DFT results

- galena (PbS) (space group Fm-3m), Cd atom occupying a Pb lattice site: HSE06 hybrid DFT nearest-neighbour distance dNN of Cd (neighbour: S), charge 0 2.78 Å, off-center distance of the Cd dopant, charge state 0 0.01 Å